formula & case & theory & remark & Zn 1s binding energy shift without final-state effects, relative to the Zn average in the defect-free film [eV] & initial-state ΔBE(Zn 1s) vs. the same atom without the defect [eV] \\
\hline
a-In-Zn-O (cation ratio In:Zn = 1:2) & Zn atom (bonded to 4 O; 3.05 Å from the defect) at an O vacancy (charge +2; the missing O was bonded to 1 In and 3 Zn; nearest metals Zn at 2.5 Å, In at 2.8 Å, Zn at 2.9 Å, Zn at 3.0 Å and Zn at 3.1 Å) & r2SCAN & not checked against measurements; a learned potential made the glass; without the cell's charged background, about 0.2 eV higher per unit of positive charge; with the core hole its sign may differ & -0.03 & 0.04 \\
low-density a-InGaZnO$_{4}$ (ρ = 5.24 g/cm³) & Zn atom (neighbours O at 1.93 and 1.96 Å; H at 1.62 Å; nearest metal Ga at 2.65 Å; 1.59 Å from the defect) at an O vacancy with one H 2.4 Å away (charge -1; as H on metal; the missing O was bonded to 1 Ga and 2 Zn; the metals nearest to the vacant site are Zn at 1.5 Å, Ga at 1.6 Å, Zn at 1.6 Å, Zn at 3.5 Å and Ga at 3.6 Å) & r2SCAN & not checked against measurements; a learned potential made the glass; metals trap two of the electrons, and in HSE06 such forms are almost never as stable as charge +1; without the cell's charged background, about 0.2 eV higher per unit of positive charge; with the core hole its sign may differ & 0.48 & 0.56 \\
amorphous In-Ga-Zn oxide (In:Ga:Zn = 2:1:3) & Zn atom (neighbours O at 1.97, 2.10, 2.12 and 2.14 Å; H at 1.65 Å; nearest metal Zn at 2.67 Å; 1.65 Å from the defect) at an O vacancy holding one H (charge -1; as H on metal; the missing O was bonded to 1 In and 3 Zn; nearest metals In at 1.6 Å, Zn at 2.0 Å, Zn at 2.0 Å, Zn at 2.2 Å and Zn at 3.1 Å) & r2SCAN & not checked against measurements; a learned potential made the glass; it may ionize in a larger cell; metals trap two of the electrons, and in HSE06 such forms are almost never as stable as charge +1; without the cell's charged background, about 0.2 eV higher per unit of positive charge; with the core hole its sign may differ & 0.24 & 0.46 \\
amorphous In-Ga-Zn-O (In:Ga:Zn = 1:3:6) & Zn atom (bonded to 4 O; 3.76 Å from the defect) at two interstitial H from a split H2 (charge 0; as one H on metal and a hydroxyl; the metals nearest to either H are Zn at 1.7 Å, Zn at 1.8 Å, Ga at 2.3 Å, Zn at 2.5 Å and In at 2.7 Å) & r2SCAN & not checked against measurements; a learned potential made the glass; with the core hole its sign may differ & -0.07 & -0.04 \\
a-In-Zn-O (cation ratio In:Zn = 1:5) & Zn atom (bonded to 4 O and 1 H; to 4 O without the defect; 1.87 Å from the defect) at interstitial H (charge -1; as H on metal; nearest metals Zn at 1.6 Å, Zn at 1.9 Å, Zn at 2.1 Å, Zn at 3.0 Å and Zn at 3.1 Å) & r2SCAN & not checked against measurements; a learned potential made the glass; usually not the lowest form at this charge; without the cell's charged background, about 0.2 eV higher per unit of positive charge; with the core hole its sign may differ & -0.15 & -0.04 \\
amorphous In-Ga-Zn-O (In:Ga:Zn = 2:1:2) & Zn atom (bonded to 3 O; to 4 O without the defect; 2.65 Å from the defect) at an O vacancy holding two H (charge 0; as two H on metals; the missing O was bonded to 2 In and 1 Zn; nearest metals Zn at 2.0 Å, In at 2.1 Å, Zn at 2.9 Å, In at 3.1 Å and Zn at 3.4 Å) & r2SCAN & not checked against measurements; a learned potential made the glass; includes a lasting rearrangement of the glass; with the core hole its sign may differ & 0.87 & 0.94 \\
a-Ga-Zn-O (cation ratio Ga:Zn = 1:2) & Zn atom (bonded to 4 O; 3.66 Å from the defect) at an O vacancy with one H 2.8 Å away (charge -1; as H on metal; the missing O was bonded to 3 Ga; the metals nearest to the vacant site are Ga at 1.5 Å, Ga at 1.6 Å, Ga at 2.5 Å, Zn at 3.3 Å and Zn at 3.7 Å) & r2SCAN & not checked against measurements; a learned potential made the glass; metals trap two of the electrons, and in HSE06 such forms are almost never as stable as charge +1; without the cell's charged background, about 0.2 eV higher per unit of positive charge; with the core hole its sign may differ & 0.21 & 0.12 \\
amorphous In-Ga-Zn-O (In:Ga:Zn = 3:1:1) & Zn atom (bonded to 3 O; to 4 O without the defect; 3.50 Å from the defect) at an O vacancy with one H 3.9 Å away (charge -1; as H on metal; the missing O was bonded to 2 In and 1 Zn; the metals nearest to the vacant site are Ga at 1.1 Å, Zn at 1.8 Å, Zn at 2.0 Å, In at 3.3 Å and Zn at 3.4 Å) & r2SCAN & not checked against measurements; a learned potential made the glass; it may ionize in a larger cell; metals trap two of the electrons, and in HSE06 such forms are almost never as stable as charge +1; without the cell's charged background, about 0.2 eV higher per unit of positive charge; with the core hole its sign may differ & 0.13 & 0.23 \\